First-principles data

transition-state theory on rev-vdW-DF2//r²SCAN+rVV10 run on a-SiO2 surface, OH coverage 4.1 nm⁻², etch step (*O)Si(OH)3 + H2O(g) → *OH + Si(OH)4(g) (H2O breaking the last Si-O back bond, with a neighbouring group of the surface as the proton's relay; once the site has reacted with 1 H2O), one Si at the site coordinated before the step to O at 1.61, 1.62, 1.63 and 1.64 Å, 1.45 nm² simulation cell (remark: r2SCAN+rVV10 missed its lab check on barriers; a higher saddle may lie on the way; one patch of a glass that a learned potential made; one site of one small amorphous model; the products lie above the transition state; the surface is metastable, as it has a lower form) finished: log10 k_ads→TS (s⁻¹) at 25 °C, adsorbed state as reactant = -8.4, log10 k_ads→TS (s⁻¹) at 250 °C, adsorbed state as reactant = 0.3, log10 k_ads→TS (s⁻¹) at 600 °C, adsorbed state as reactant = 4.9
transition-state theory on HSE06-D3(BJ)//r²SCAN+rVV10 run on (0001) surface of β-Si3N4 covered with 6.0 F/nm² and 6.0 NH/nm², ligand transfer F* + Ga(NMe2)3 → NMe2* + GaF(NMe2)2, which hands NMe2 to a top Si atom (originally bonded to 3 N and 1 F), cell area 1.50 nm² (remark: r2SCAN+rVV10 missed its lab check on barriers) finished: log10 k_ads→TS (s⁻¹) at 150 °C, adsorbed state as reactant = -3.4, log10 k_ads→TS (s⁻¹) at 250 °C, adsorbed state as reactant = -0.7, log10 k_ads→TS (s⁻¹) at 350 °C, adsorbed state as reactant = 1.2
transition-state theory on rev-vdW-DF2//r²SCAN+rVV10 run on bare Si(001)-2×1, reaction H2O(g) → OH* + H* (dissociative adsorption) at facing atoms of two dimer rows (bare Si and bare Si), simulation cell of area 2.36 nm² (remark: r2SCAN+rVV10 missed its lab check on barriers; a state with two lone dangling bonds may have a lower, spin-polarized form) finished: log10 surface reaction rate constant (s⁻¹, from the adsorbed state, 800 °C) = 10.4, log10 surface reaction rate constant (s⁻¹, from the adsorbed state, 1000 °C) = 10.8
transition-state theory on HSE06-D3(BJ)//r²SCAN+rVV10 run on OH/H-terminated Si0.5Ge0.5(100) (OH on Si and H on Ge in each dimer, alternating sides of the row), etch step (*GeH)(*Si)2Si(OH) + HF(g) + H2O(g) → (*GeH)(*Si)SiF(OH) + *SiH + H2O(g) (HF breaking the Si-Si back bond, with H2O as the proton's relay), 1.22 nm² surface cell, reaction at Si breaking its 2.35 Å bond, initial-state bond distances 1.66 Å (O), 2.35 Å (Si), 2.36 Å (Si) and 2.47 Å (Ge) (remark: r2SCAN+rVV10 missed its lab check on barriers; one random arrangement of the alloy; other bonds change too) finished: log10 of the elementary-step rate constant in s⁻¹ from the adsorbed state at T = 25 °C = -13.8, log10 of the elementary-step rate constant in s⁻¹ from the adsorbed state at T = 250 °C = -2.2, log10 of the elementary-step rate constant in s⁻¹ from the adsorbed state at T = 600 °C = 4.1